{"compound": "Sr6GaAs5", "space_group": "P63/mcm", "method": "optB88-vdW", "remark": "doubtful: it includes the strain energy of another functional's geometry", "ΔE_f [eV atom⁻¹]": -1.21}
{"compound": "L1₁-ordered PtCu", "system": "(0001) in-plane biaxial strain of +2%, no out-of-plane cell relaxation", "method": "MS2", "near-Fermi-level density of states (DOS, window half-width ≈ 0.2 eV) [states/eV per atom]": 0.500, "mean carrier speed at the Fermi energy [10⁵ m/s]": 6.512}
{"compound": "Pb4S3Se", "space_group": "No. 166", "system": "-1% (0001) biaxial strain", "method": "DFT-PBEsol", "E_strain [meV/atom]": 1.384, "half-trace of the in-plane stress tensor (compression negative) [GPa]": -0.799}
{"compound": "MgY2NiAg", "space_group": "No. 65", "system": "(100) in-plane biaxial strain of +4.5%, no out-of-plane cell relaxation", "method": "DFT-PBEsol", "remark": "doubtful", "near-Fermi-level density of states (DOS, window half-width ≈ 0.2 eV) [states/eV per atom]": 0.806}